We ran r2SCAN on V₅Mn [#65] and found that its average volume per atom is 13 Å³ per atom. We ran r2SCAN on Ca₃Rh₂Zn₃ [#62] and found that its average volume per atom is 21 Å³ per atom.